According to DFT (PBEsol), iron diphosphide (FeP2) [I4/mcm, no. 140] has a formation energy of -0.31 eV per atom. Measurements on FeP2 (Pnnm) find a formation enthalpy of -0.665 eV/atom (298 K).
At the SevenNet-l3i5 (machine-learned potential) level, Sr2SnO2S2 [C2/m, no. 12] shows a formation energy of -1.89 eV per atom.
According to r2SCAN+SOC, ordered BaSe0.25Te0.75 [Pmmm, no. 47] (remark: doubtful: it includes the strain energy of another functional's geometry) has a formation energy of -2.17 eV per atom.
At the PET-OMAD-S (machine-learned potential) level, ZrCuGaAl [Pmmm, no. 47] shows a formation energy of -0.46 eV per atom.
At the DFT (PBEsol) level, lutetium tantalate (LuTaO4) [I41/a, no. 88] (remark: doubtful: two programs disagree under PBEsol) shows a formation energy of -3.28 eV per atom.
According to mBEEF, CaAuZn2 [R3m, no. 160] has a formation energy of -0.49 eV per atom.
At the MACE-MPA-0 (machine-learned potential) level, SrHgC2O6 [R-3, no. 148] shows a formation energy of -1.76 eV per atom.
At the DFT (r2SCAN) level, MoMn2Al [Fm-3m] (remark: doubtful) shows a formation energy of -0.15 eV per atom.
At the hybrid DFT (HSE06) level, CaLaIr2 [Fm-3m, no. 225] shows a formation energy of -0.36 eV per atom.
At the DFT-LDA level, CsPbBiBr6 [P312] (remark: doubtful: it relaxed to a cell whose proportions differ from the given one's by over 8%) shows a formation energy of -1.32 eV per atom.
At the DFT-LDA level, NaMgCuF6 [P312, no. 149] shows a formation energy of -2.61 eV per atom.
At the DFT (r2SCAN) level, CsLiTeBr4Cl2 [C2, no. 5] shows a formation energy of -1.27 eV per atom.